{"compound": "Cd (0001)/BN (0001) (layered boron nitride structure)", "method": "r2SCAN+rVV10", "spacing [Å]": 3.63}
{"compound": "Pd (111)/La2O3 (0001) (A-type sesquioxide structure)", "method": "r2SCAN+rVV10", "spacing [Å]": 2.23}
{"compound": "Pt (001)/GaN (11−20) (wurtzite structure)", "method": "r2SCAN+rVV10", "spacing [Å]": 2.00}
{"compound": "Ag(111) on TaN(110) (rock salt structure)", "method": "r2SCAN+rVV10", "spacing [Å]": 2.37}
{"compound": "In (101)/NaTaO3 (010) (orthorhombic perovskite structure)", "method": "r2SCAN+rVV10", "spacing [Å]": 2.34}
{"compound": "Cu(111) on Al-ended Nb2AlC(0001) (211 MAX structure)", "method": "r2SCAN+rVV10", "spacing [Å]": 2.07}
{"compound": "In (101)/GaN (11−20) (wurtzite structure)", "method": "r2SCAN+rVV10", "spacing [Å]": 2.26}
{"compound": "Pd (001)/LaPO4 (010) (monazite structure)", "method": "r2SCAN+rVV10", "spacing [Å]": 1.81}
{"compound": "Co (0001)/ZnAl2O4 (001) (spinel structure)", "method": "r2SCAN+rVV10", "spacing [Å]": 2.21}
{"compound": "Be (0001)/TiO2 (110) (rutile structure)", "method": "r2SCAN+rVV10", "spacing [Å]": 0.96}
{"compound": "Pt (111)/GeO2 (100) (rutile structure)", "method": "r2SCAN+rVV10", "spacing [Å]": 2.52}
{"compound": "Cu (111)/Mg2SiO4 (100) (olivine structure)", "method": "r2SCAN+rVV10", "spacing [Å]": 2.19}